With harmonic transition-state theory on r2SCAN+rVV10//rev-vdW-DF2, we obtain for Ru(acac)3* decomposition to Ru(CH₃C(O)CHC(CH₂)O)(acac)2* and H* over Ru(10-11) (acac: acetylacetonate) (remark: the same calculation in rev-vdW-DF2 missed its lab check on barriers; the barrier may be far too high, as the path may not begin at the reactant's lowest pose) a log10 of the probability of reaction per surface impingement from the gas at 300 °C of 0.0. With harmonic transition-state theory on rev-vdW-DF2, we obtain for the bond-breaking step MoO₂Br₂* → MoO₂Br* + Br* on bromine-precovered molybdenum (110), 3.6 Br nm⁻² (1.12 nm² cell) (remark: this method missed its lab check on clean surfaces' barriers; the saddle has no imaginary mode on a rigid slab; the layer rearranges into a higher form than its reference, and a lower one may exist; may be too fast, as any rise to the separated fragments isn't counted) a log10 of the probability of reaction per impinging gas molecule at 300 °C, provided the layer does not block it of 0.0.